Calculated properties

We ran r²SCAN on orthorhombic Au3La2Rh (space group No. 25) and found that its per-atom electron population of the occupied La(5d) states is 2.1, its E_F-referenced center of mass of the occupied La 5d partial DOS is -2.79 eV, its per-atom electron population of the occupied La(4f) states is 0.2, its E_F-referenced center of mass of the occupied La 4f partial DOS is -2.32 eV, its per-atom electron population of the occupied Rh(4d) states is 8.4 and its E_F-referenced center of mass of the occupied Rh 4d partial DOS is -2.00 eV.

We ran r²SCAN on cubic AuPd7 (space group No. 225) and found that its G is 53.5 GPa, its elastic modulus is 146 GPa, its Poisson's coefficient ν is 0.36, its ρ is 12.8 g cm⁻³, its bulk modulus under hydrostatic loading is 179 GPa and its universal anisotropy index A^U is 1.1.

When orthorhombic ordered HfGa1.5Al0.5 (space group No. 65) is calculated with r²SCAN, the atomic volume is 17.2 Å³/atom.

We ran r2SCAN+rVV10 on monoclinic Se3Sn (space group No. 11) and found that its B/G ratio is 1.35, its longitudinal wave velocity is 2.77 km/s, its shear-wave speed c_s is 1.69 km/s, its average sound velocity is 1.87 km/s, its Debye temperature θ_D is 185 K and its minimum lattice thermal conductivity is 0.38 W m⁻¹ K⁻¹.